V2S2SeTe (No. 156) / HSE03 / largest local spin magnetic moment μ_spin: 1.178 μ_B
Ni2SbPS6 (No. 157), 2D sheet, 1 layer / HSE06 / largest local spin magnetic moment μ_spin: 1.163 μ_B
SbFeSe3 (No. 146) / LDA / largest local spin magnetic moment μ_spin: 2.983 μ_B
MgFeF4, (100) slab, about 10 Å thick ({110} on the underlying tetragonal axes), with Cl for the outermost F / PBEsol / largest local spin magnetic moment μ_spin: 3.461 μ_B
TaNbV2O10 (No. 6), neutral vanadium vacancy defect (Va(V)) (4-fold site), 28-atom cell / PBE / largest local spin magnetic moment μ_spin: 0.376 μ_B
barium monoferrite (BaFe2S4) / r2SCAN / largest local spin magnetic moment μ_spin: 3.171 μ_B
ZnO (zinc monoxide) (No. 136), N-on-O substitution (N(O)), under +3% of biaxial strain in the (001) plane, 1 in 16 / r2SCAN+rVV10 / largest local spin magnetic moment μ_spin: 0.367 μ_B
MnPS3 (C2/m), sheet, 1 layer / LDA (remark: not the ground state) / largest local spin magnetic moment μ_spin: 4.647 μ_B